SevenNet-0 (machine-learned potential) gives the (100) surface of Ba₂Ca₂SbBiS in No. 107 (13.0 Å thick film) an E_surf of 0.36 J m⁻².
vdW-DF gives YVSe₄ in No. 88 a heat of formation of -1.04 eV atom⁻¹.
r2SCAN+rVV10 predicts that Hg substituting for Ag (Hg_Ag) in LiAgAl₂Se₄ in No. 121 (on 1 of 5 sublattice sites) has a calculated largest energy gap near the Fermi level of 1.653 eV.
MACE-MPA-0 (machine-learned potential) predicts that the (010) surface of NdSBr in No. 14 (10.5 Å thick film) has an E_surf of 0.71 J m⁻².
BLYP gives a neutral interstitial Li atom (Liᵢ) in ordered Ge₀.₂Si₀.₈C in No. 5 (40-site supercell, all Δμ = 0 relative to the elemental phases) (remark: doubtful: it includes the strain energy of another functional's geometry) a defect formation enthalpy ΔH_f of 2.77 eV.
DFT-PBEsol predicts that S substituting for N (S_N) (site 1 of 4) in Hf₄ZrCN₄ in No. 107 (on 1 of 20 sublattice sites) has a DOS near E_F (about ±0.4 eV) of 0.265 states/eV per atom.
DFT (r2SCAN) gives Ir substituting for Rh (Ir_Rh) (site 1 of 5) in Rh₁₂CoNi₃ in No. 123 (4.17% Ir doping) a spin polarization ratio near the Fermi energy of -25.88 %, a cell spin magnetic moment of 22.88 Bohr magnetons and a largest atomic spin magnetic moment of 2.232 Bohr magnetons.
DFT (r2SCAN) gives VPt₂Pd₆ in No. 69 a DOS near E_F (about ±0.2 eV) of 1.021 states/eV per atom.